Simulation summary

When Ag2In in P63/mmc is calculated with optB88-vdW, the density of states within about 0.2 eV of the Fermi energy is 0.271 states/eV per atom.

When Pt2GeSi in Pmc21 is calculated with PW91, the density of states within about 0.2 eV of the Fermi energy is 0.233 states/eV per atom.

We ran PBEsol on SnAs2S2Te2 in I-4m2 (same cell size and shape as SnSb2S2Te2) and found that its density of states within about 0.2 eV of the Fermi energy is 0.634 states/eV per atom.

When PtNi3SiGe3 in Pm is calculated with PBE, the density of states within about 0.2 eV of the Fermi energy is 0.312 states/eV per atom.

When GaAl7 in Cmmm ([010] axis strained uniaxially by -2%) is calculated with PBE, the density of states within about 0.2 eV of the Fermi energy is 0.415 states/eV per atom.

When MnHgS2 in P3m1 is calculated with PBEsol (remark: not the ground state; doubtful), the density of states within about 0.2 eV of the Fermi energy is 0.044 states/eV per atom and the near-EF spin polarization is 1.19 %.

When θ-TaN ([1-100] axis strained uniaxially by +1.6%) is calculated with vdW-DF, the density of states within about 0.2 eV of the Fermi energy is 0.030 states/eV per atom, the energy relative to the unstrained structure is 4.630 meV per atom and the applied uniaxial stress (σ > 0 for tension) is 8.295 GPa.

When ZrTiC2 in C2/m is calculated with PBEsol, the density of states within about 0.2 eV of the Fermi energy is 0.154 states/eV per atom.